Calculated properties

HSE predicts that a neutral Y vacancy (site 2 of 4) in Y8CoIn3 (space group P63mc) (24-atom cell) has a calculated E_LUMO − E_HOMO of 0.000 eV.
HISS predicts that Fe-site Mg (Mg_Fe) in Cs₄Fe₂O₅ (space group C2/c) (on 1 of 8 sublattice sites) (remark: not the ground state) has a calculated E_LUMO − E_HOMO of 2.164 eV, a total spin magnetic moment of the cell of 34 μB and a largest on-site spin moment of 3.933 μB.
HSE gives Ba₂MgSeO₆ (space group Fm3̄m) a calculated E_LUMO − E_HOMO of 2.647 eV.
PBE0 predicts that O-site N (N_O) (site 1 of 6) in CoI₂O₆ (space group P2₁) (on 1 of 24 sublattice sites) has a calculated E_LUMO − E_HOMO of 3.118 eV, a total spin magnetic moment of the cell of 13 μB and a largest on-site spin moment of 2.880 μB.
HSE06+D3(BJ) predicts that a neutral Cl-site vacancy (v_Cl) in vanadium(III) chloride (space group P3̄1m) (cell size N_atoms = 24) has a calculated E_LUMO − E_HOMO of 0.424 eV, a total spin magnetic moment of the cell of 13 μB and a largest on-site spin moment of 2.129 μB.
HSE gives Pb substituting for Ir in Sr4IrO6 (space group R-3c) (1 in 4) a calculated E_LUMO − E_HOMO of 1.091 eV, a total spin magnetic moment of the cell of 3 μB and a largest on-site spin moment of 0.706 μB.
r2SCAN+D3(BJ) predicts that Se-site Bi (Bi_Se) (site 1 of 4) in TiSn₂S₂Se₄ (space group Cm) (on 1 of 12 sublattice sites) has a calculated E_LUMO − E_HOMO of 0.000 eV.
HSE gives a neutral H interstitial in In5As2Sb3 (space group Cm) (30-atom cell) a calculated E_LUMO − E_HOMO of 0.000 eV.
SOGGA gives Si-site Al (Al_Si) (site 2 of 4) in Ge₃Si₂ (space group Imm2) (on 1 of 20 sublattice sites) a calculated E_LUMO − E_HOMO of 0.000 eV.
DFT-LDA gives a neutral Se vacancy (site 3 of 5) in Ga6TeSe5 (space group P3m1) (36-atom cell) a calculated E_LUMO − E_HOMO of 0.172 eV.
r2SCAN+D4 predicts that In₆Ga₂As₅Sb₃ (space group Cm) has a calculated E_LUMO − E_HOMO of 0.000 eV.
PBE0 gives O-site F (F_O) (4-fold site) in Ba₃Fe₂O₅Br₂ (space group I2₁3) (on 1 of 10 sublattice sites) (remark: not the ground state) a calculated E_LUMO − E_HOMO of 2.080 eV, a total spin magnetic moment of the cell of 19 μB and a largest on-site spin moment of 4.093 μB.
SCAN+rVV10 predicts that As-site Si (Si_As) (next to 4 Al) in GaAl₃As₂Sb₂ (space group R3m) (on 1 of 8 sublattice sites) (remark: doubtful: the cell isn't fully relaxed) has a calculated E_LUMO − E_HOMO of 0.000 eV.
DFT-LDA gives a neutral S-on-Sb antisite (next to 3 S and 3 Te) in Ge2Sb4S3Te5 (space group Cm) (42-atom cell) a calculated E_LUMO − E_HOMO of 0.000 eV.
GGA-PBEsol gives a neutral Al-on-Ga antisite (Al_Ga) (next to 3 N and 1 P) in Ga₃AlNP₃ (space group P3m1) (cell size N_atoms = 32) a calculated E_LUMO − E_HOMO of 0.000 eV.
HSE predicts that a neutral P-site vacancy (V_P) (site 1 of 3) in Ga₄P₃Sb (space group P3m1) (cell size N_atoms = 32) has a calculated E_LUMO − E_HOMO of 0.000 eV.
HSE predicts that a neutral Cr-site vacancy (V_Cr) in Rb₂CrF₅ (space group P4/mmm) (cell size N_atoms = 32) has a calculated E_LUMO − E_HOMO of 0.272 eV, a total spin magnetic moment of the cell of 2 μB and a largest on-site spin moment of 1.765 μB.
SOGGA11 predicts that the neutral Li interstitial (Liᵢ) in HfSiC₂ (space group P4̄m2) (cell size N_atoms = 32) has a calculated E_LUMO − E_HOMO of 0.000 eV.
WC predicts that Cu-site Co (Co_Cu) in rhombohedral β-CuCNS (Co doping level: 25%) has a calculated E_LUMO − E_HOMO of 0.541 eV.
HSE gives a neutral Mo-site vacancy (V_Mo) in WMo₂Se₂Te₄ (space group P6̄m2) (cell size N_atoms = 36) a calculated E_LUMO − E_HOMO of 0.000 eV.
optB88-vdW gives N substituting for O (next to 2 Cd and 2 Zn) in CdZn4O5 (space group Imm2) (1 in 15) a calculated E_LUMO − E_HOMO of 0.189 eV.
vdW-DF3-opt1 predicts that plattnerite (lead(IV) oxide) has a calculated E_LUMO − E_HOMO of 0.000 eV.
HSE gives In₂Al₆SnSb₇ (space group Imm2) (long dopant–dopant distance) a calculated E_LUMO − E_HOMO of 0.000 eV.
rVV10 predicts that a neutral Te-on-Au antisite in InAuTe2 (space group Pbcn, No. 60) (32-atom supercell) has a calculated E_LUMO − E_HOMO of 0.000 eV.
r2SCAN+rVV10 predicts that Au substituting for Ag in LaAgO (space group P4/nmm) (1 in 8) has a calculated E_LUMO − E_HOMO of 0.000 eV.
HSE predicts that Hg₄STe₃ (space group R3m) has a calculated E_LUMO − E_HOMO of 0.000 eV.
GGA-PBEsol predicts that a neutral Se-on-Zn antisite (site 4 of 5) in Hg3Zn5S3Se5 (space group P3m1) (48-atom cell) has a calculated E_LUMO − E_HOMO of 0.151 eV.
GGA-PBEsol predicts that Ba-site La (La_Ba) (7-fold site) in Ba₂SnBi₂ (space group Cc) (on 1 of 12 sublattice sites) has a calculated E_LUMO − E_HOMO of 0.000 eV.
HSE predicts that Sr-site In (In_Sr) in Sr₂CrTaO₆ (space group I4/m) (on 1 of 8 sublattice sites) (remark: not the ground state) has a calculated E_LUMO − E_HOMO of 1.264 eV, a total spin magnetic moment of the cell of 11 μB and a largest on-site spin moment of 2.806 μB.
DSH predicts that a neutral K-site vacancy (V_K) (site 2 of 2) in K₂SnTeO₆ (space group R3) (cell size N_atoms = 40) has a calculated E_LUMO − E_HOMO of 0.000 eV, a total spin magnetic moment of the cell of 1 μB and a largest on-site spin moment of 0.163 μB.
HSE gives Si substituting for Ga (site 3 of 4) in InGa2P3 (space group P3m1) (1 in 12) a calculated E_LUMO − E_HOMO of 0.000 eV.
HSE gives Ga-site Hg (Hg_Ga) (site 2 of 2) in Ga₆N₃P₂As (space group C222) (Hg doping level: 16.7%) a calculated E_LUMO − E_HOMO of 0.000 eV.